First-principles data

Crystal, Space group, Method, Density of states within about 0.2 eV of the Fermi energy [states/eV per atom]
LuRu₂, Fd3̄m, WC, 1.134